EuPtSn in No. 62 / DFT-r2SCAN / V/N: 23.3 Å3/atom
Ir<sub>2</sub>LaTiZn in No. 119 / DFT-r2SCAN / heat of formation: -0.73 eV per atom
CuNb<sub>2</sub>Pd<sub>3</sub> in No. 123 / DFT-r2SCAN / interband contribution to ε<sub>2</sub> at 0.5 eV: 90 / interband contribution to ε<sub>2</sub> at 0.75 eV: 77 / interband contribution to ε<sub>2</sub> at 1 eV: 50 / interband contribution to ε<sub>2</sub> at 1.25 eV: 36 / interband contribution to ε<sub>2</sub> at 1.5 eV: 36 / interband contribution to ε<sub>2</sub> at 2 eV: 22
Co<sub>2</sub>Nb<sub>2</sub>Y in No. 139 / DFT-r2SCAN / heat of formation: -0.01 eV per atom